Computed values

1. bare Ru(10-10), ordered monolayer of the amine C6H7N (R-NH2 → RNH2*, R = phenyl), 4.36 molecules per nm², 2 per cell: optB88-vdW on rev-vdW-DF2 geometries (remark: not checked against measurements; noisy by about 0.05 eV) bare-surface work function Φ0 5.05 eV
2. Mn substituting for Al at the coincidence interface of Al₃Sc(111) with N-terminated WC-type TaN(0001), areal solute density 1/0.87 nm⁻², commensurate 1:4 surface cells, θ = 0°, ε(TaN) = -1.6%, -1.6%: r2SCAN (remark: not checked against measurements; an idealized interface, with no sites tried inside the TaN; the conductor would break within itself first; the fracture surfaces are metastable) free-surface segregation energy (substitutional, bulk Al₃Sc reference, solute on the Al₃Sc fracture face, negative = binding) 0.24 eV
3. wurtzite AlN, Nᵢ–Si(Al), charge -1, spin 1/2, about C1 symmetry, nucleus: Al with 4 N at 1.86 to 1.90 Å, 4.98 Å from the atom with the most spin: r2SCAN on HSE06 geometries (remark: this charge is never the stable one; the isotropic part lacks core polarization) isotropic hyperfine parameter a for ²⁷Al 26.6 MHz, ²⁷Al anisotropic hyperfine constant b (A∥ = a + 2b) 1.07 MHz
4. monoclinic HfO₂ in P2₁/c, Y(Hf)–Nb(Hf), charge -1, spin 1/2, about C1 symmetry, nucleus: O with 3 Hf at 2.10 to 2.28 Å and 1 Nb at 2.22 Å, 2.22 Å from the atom with the most spin: HSE06 (remark: the sign means little, as η is near 1) nuclear quadrupole coupling constant of ¹⁷O 1.11 MHz, EFG asymmetry parameter η 0.93
5. amorphous oxide of Ga and Zn in the atomic ratio 5:1, Ga atom (bonded to 4 O at 1.80 to 1.90 Å), quenched, defect-free, sample ID 8: LAK on r2SCAN geometries (remark: such values missed their lab check; a learned potential made the glass) C_Q(⁷¹Ga) -12.3 MHz
6. reaction Al(C₂H₅)* → Al* + C₂H₅* on Al-terminated NiAl(100): harmonic transition-state theory on optB88-vdW//rev-vdW-DF2 (remark: the same calculation in rev-vdW-DF2 missed its lab check on barriers; the barrier may be too low, as DFT didn't follow the whole path) log10(kf/s⁻¹) at 200 °C 4.9, log10(kf/s⁻¹) at 300 °C 6.1, log10(kf/s⁻¹) at 400 °C 7.0, log10 of the reverse rate constant in s⁻¹ at 300 °C, per site at unit coverages 3.9
7. H interstitial in amorphous In-Zn-O (In:Zn = 2:1), simulation cell of 168 atoms, sample ID 6: r2SCAN + transition-state theory (remark: a learned potential made the glass; not checked against measurements) H/D isotope effect on diffusivity (DH/DD) at 300 °C 1.7
8. SiH₃CH₃ on the Si-terminated tetragonal WSi₂(112) surface at an initial F coverage of 16.9 atoms/nm², 1.24 nm² surface supercell: rev-vdW-DF2 (remark: the surface itself rearranges; the layer rearranges into a lower form than its reference; the layer has a lower arrangement that the search missed; may include a further rebuilding of the surface) net Bader charge of the adsorbate 0.05 e, change in work function due to adsorption -0.23 eV, ω_max of the adsorbate (harmonic) 3034 1/cm
9. reaction Ir(PF3)* → Ir* + PF3* on Si-terminated IrSi(011) (axes b < a < c) precovered with 10.2 P per nm², 1.57 nm² surface supercell: optB88-vdW//rev-vdW-DF2 (remark: the same calculation in rev-vdW-DF2 missed its lab check on clean surfaces' barriers) Ea from the adsorbed reactant 1.59 eV, TS energy shift, covered minus clean surface, gas-referenced -0.53 eV
10. first intermediate of Ti–O bond scission in Ti(OH)F₂-OTi(OH)₃ (TiO₂ cluster model) by aqueous HF₂⁻, 3 further explicit waters, etchant at 1 mol/L, a path on which the metal first binds the new group; at this point: with the bond whole and a new group other than water on the metal: ωB97M-V/SMD//B3LYP-D4 Wiberg bond index of the Ti–O bond to the leaving group 1.38, charge of the central Ti in Knizia's intrinsic atomic orbital scheme 1.54 e, net atomic charge of the leaving O from IAO population analysis -0.70 e
11. wurtzite GaN in P6₃mc, Li(Ga)–Al(Ga), net magnetization 2 μB (q = 0), 1 μB (q = -1): HSE06 transition level ε(0/1-) measured from the VBM 0.60 eV, transition level ε(0/1-) measured down from the CBM 2.61 eV
12. beta-Si3N4 in P63/m, Al on Si's site next to O on N's site, on the N site with 3 Si neighbours at a mean 1.73 Å, net spin 0 μB at charge 0 and 1 μB at charge -1: HISS (remark: one charge is never the lowest (negative U); such values missed their lab check) vertical absorption energy for exciting an electron from the defect at charge -1 to the conduction band 4.31 eV, vertical emission energy for radiative hole capture at charge state -1 2.32 eV